Calculated properties

HfTa4C5 [R-3m], -0.5% biaxial strain in the (0001) plane by DFT-PBEsol → average volume per atom 11 Å³/atom
ordered Zr0.25Ti0.75Si0.75Ge0.25 [Pm], +1.5% biaxial strain in the (010) plane by DFT-PBEsol → average volume per atom 16 Å³/atom
BaPbTi2O6 [Fm-3m] by DFT-r2SCAN → calculated minimum direct energy gap 2.279 eV
Ge2Bi2Te5 [Cm] by vdW-DF → average volume per atom 37 Å³/atom